First-principles data

Formula & Case & Functional & Result \\
\hline
aqueous-phase [GeF(OH)₂]− & trig. pyramidal, 2S + 1 = 1 & ωB97M-V/SMD//B3LYP-D4 with no outer waters & intrinsic atomic orbital partial charge on germanium 0.81 e; intrinsic atomic orbital (IAO) partial charge of the F ligand -0.68 e; average IAO charge per hydroxide ligand -0.57 e; most positive IAO partial charge among the hydrogen atoms 0.380 e \\
[GeF(H₂O)₂]⁺(aq) & trig. pyramidal, 2S + 1 = 1 & ωB97M-V/SMD//B3LYP-D4 with no outer waters & intrinsic atomic orbital partial charge on germanium 1.10 e; intrinsic atomic orbital (IAO) partial charge of the F ligand -0.60 e; mean IAO charge of the aqua ligands 0.25 e; most positive IAO partial charge among the hydrogen atoms 0.454 e \\